Calculations on Si-site Sb (Sb_{Si}) (4-fold site) in ScPt2Si2 (P4/nmm) (substituted fraction x = 1/16) with HISS yield a density of states within about 0.4 eV of the Fermi level of 0.278 states/eV per atom. Calculations on Zr-site Mn (Mn_{Zr}) (next to 6 Hf and 6 Zr) in HfZr2 (P-62m) (substituted fraction x = 1/24) with r²SCAN yield a density of states within about 0.4 eV of the Fermi level of 0.922 states/eV per atom, a spin polarisation near the Fermi level of 3.70 %, a net spin moment of the cell of 4.752 μB and a largest spin moment on one atom of 4.233 μB. Calculations on As substituting for N (next to 1 Hf, 4 Nb and 1 Ti) in HfTi2NbN4 (P4mm) (1 in 16) with optB88-vdW yield a density of states within about 0.4 eV of the Fermi level of 0.360 states/eV per atom. Calculations on a neutral Pt-on-Ni antisite in CoPtNiSi3 (R3m) (24-atom cell) with mBEEF yield a density of states within about 0.4 eV of the Fermi level of 0.456 states/eV per atom. With LDA, we obtain for VNbCSn (P-3m1) a density of states within about 0.4 eV of the Fermi level of 0.632 states/eV per atom. Calculations on Ti-site Zr (Zr_{Ti}) in Ti2Ni3Si4 (P-3m1) (substituted fraction x = 1/8) with r²SCAN yield a density of states within about 0.4 eV of the Fermi level of 0.387 states/eV per atom. With HSE06, we obtain for a neutral S antisite on the Sn site (S_{Sn}) in SnSTe (I4_1md) (supercell size: 24 atoms) a density of states within about 0.4 eV of the Fermi level of 0.142 states/eV per atom. Calculations on AlTaSe4 (P2/m) with LDA yield a density of states within about 0.4 eV of the Fermi level of 0.247 states/eV per atom. Calculations on a neutral Pt antisite on the Rh site (Pt_{Rh}) in RhPt2B (Pmmn) (supercell size: 32 atoms) with PBEsol yield a density of states within about 0.4 eV of the Fermi level of 0.669 states/eV per atom. Calculations on SiGe2Sb3Te9 (Cm) with N12 yield a density of states within about 0.4 eV of the Fermi level of 0.486 states/eV per atom. With HSE06, we obtain for Ag-site Pb (Pb_{Ag}) (site 2 of 4) in Ag7Cu2 (P-3m1) (substituted fraction x = 1/28) a density of states within about 0.4 eV of the Fermi level of 0.246 states/eV per atom. With rVV10, we obtain for a neutral Mo antisite on the Ta site (Mo_{Ta}) (site 2 of 3) in Ta3MoS7Se (R3m) (supercell size: 36 atoms) a density of states within about 0.4 eV of the Fermi level of 0.521 states/eV per atom. With HSE06, we obtain for a neutral Ga antisite on the Ti site (Ga_{Ti}) in TiZnGa (P-6m2) (supercell size: 36 atoms) a density of states within about 0.4 eV of the Fermi level of 0.319 states/eV per atom. Calculations on Ir-site Zr (Zr_{Ir}) in A15 Ti3Ir (substituted fraction x = 1/8) with r²SCAN yield a density of states within about 0.4 eV of the Fermi level of 1.265 states/eV per atom. With optB88-vdW, we obtain for TiMo2TaSi4 (Pmm2) a density of states within about 0.4 eV of the Fermi level of 0.496 states/eV per atom. With HSE06, we obtain for Al-site Be (Be_{Al}) in Ta2AlC MAX phase (doped with 12.5% beryllium) a density of states within about 0.4 eV of the Fermi level of 0.251 states/eV per atom. With PBEsol, we obtain for Y-site Ta (Ta_{Y}) in LaYPd6 (P4/mmm) (substituted fraction x = 1/4) a density of states within about 0.4 eV of the Fermi level of 0.306 states/eV per atom. With r²SCAN, we obtain for Al-site Sn (Sn_{Al}) (next to 6 Al and 6 Cu) in Ni3Cu3Al2 (P3m1) (doped with 25% tin) a density of states within about 0.4 eV of the Fermi level of 0.638 states/eV per atom, a spin polarisation near the Fermi level of -45.24 %, a net spin moment of the cell of 3.378 μB and a largest spin moment on one atom of 0.809 μB. With r2SCAN+rVV10, we obtain for Ta-site Bi (Bi_{Ta}) in Ta2NbMoSe8 (P-6m2) (doped with 25% bismuth) a density of states within about 0.4 eV of the Fermi level of 0.509 states/eV per atom. Calculations on a neutral Al-on-Sc antisite in ScCoAl5 (P4/mmm) (28-atom cell) with r2SCAN+rVV10 yield a density of states within about 0.4 eV of the Fermi level of 0.368 states/eV per atom. With optB88-vdW, we obtain for YPd6Al (P4/mmm) a density of states within about 0.4 eV of the Fermi level of 0.644 states/eV per atom. With LDA, we obtain for the neutral vanadium self-interstitial in VNi2Te3 (P2_1/m) (supercell size: 24 atoms) a density of states within about 0.4 eV of the Fermi level of 0.736 states/eV per atom, a net spin moment of the cell of 0.002 μB and a largest spin moment on one atom of 0.002 μB. Calculations on C15 LaPt2 (Fd-3m) with r²SCAN yield a density of states within about 0.4 eV of the Fermi level of 0.475 states/eV per atom. Calculations on a neutral vacancy on the vanadium sublattice (v_{V}) (site 1 of 5) in V11Mo (Immm) (supercell size: 24 atoms) with HSEsol yield a density of states within about 0.4 eV of the Fermi level of 1.079 states/eV per atom. Calculations on Ru2NiAg (Cmmm) with HSE06 yield a density of states within about 0.4 eV of the Fermi level of 0.833 states/eV per atom. Calculations on a neutral Si antisite on the Zn site (Si_{Zn}) (next to 8 Sc and 6 Zn) in Sc4Zn3Si (R-3m) (supercell size: 32 atoms) with TM yield a density of states within about 0.4 eV of the Fermi level of 0.620 states/eV per atom. With r2SCAN+rVV10, we obtain for Pt-site Cr (Cr_{Pt}) (site 1 of 3) in Pt3Al (P4/mbm) (substituted fraction x = 1/24) a density of states within about 0.4 eV of the Fermi level of 0.494 states/eV per atom, a spin polarisation near the Fermi level of 8.58 %, a net spin moment of the cell of 3.212 μB and a largest spin moment on one atom of 3.317 μB. Calculations on neutral interstitial He (He_{i}) in Ta3Nb2Au (P4/mmm) (supercell size: 24 atoms) with r²SCAN yield a density of states within about 0.4 eV of the Fermi level of 0.812 states/eV per atom. With r²SCAN, we obtain for Ge-site Si (Si_{Ge}) (site 2 of 2) in Fe15GaGe4 (P4/mmm) (doped with 12.5% silicon) a density of states within about 0.4 eV of the Fermi level of 0.467 states/eV per atom, a spin polarisation near the Fermi level of -4.62 %, a net spin moment of the cell of 76.36 μB and a largest spin moment on one atom of 2.730 μB. With GAM, we obtain for palladium(II) selenide (P4_2/m) a density of states within about 0.4 eV of the Fermi level of 0.524 states/eV per atom. With LDA, we obtain for Pt substituting for Pd (12-fold site) in Pd5AgSe (P4/mmm) (1 in 20) a density of states within about 0.4 eV of the Fermi level of 0.606 states/eV per atom. Calculations on Sr-site Zr (Zr_{Sr}) in SrPt2Zn3 (P6/mmm) (substituted fraction x = 1/6) with HSE06 yield a density of states within about 0.4 eV of the Fermi level of 0.319 states/eV per atom.